GdNbN2 [R-3m] by r2SCAN -> formation energy per atom -1.49 eV atom⁻¹